r2SCAN predicts that the 193Ir Mössbauer spectrum of Sc2MgIr2 (Immm) has an iridium quadrupole splitting Δ of -5.72 mm/s, an electric field gradient Vzz at Ir of -36.1 ×10²¹ V/m² and an electric field gradient asymmetry η at the iridium nucleus of 0.41.
r2SCAN + SOC gives CaFe2Ga9 (P6/mmm, no. 191) a m_orb(Fe) for M ∥ c of 0.023 Bohr magnetons and an orbital moment of Fe for a-axis magnetisation of 0.036 Bohr magnetons.
GW (G0W0@r2SCAN) predicts that AgGaTeSe (Cc, no. 9) has a calculated E_gap of 1.49 eV.
r2SCAN + SOC gives CrCuGa2 (P4/mmm, no. 123) a MAE/V of 0.084 MJ/m³ and an E_MCA of 0.029 meV per magnetic atom.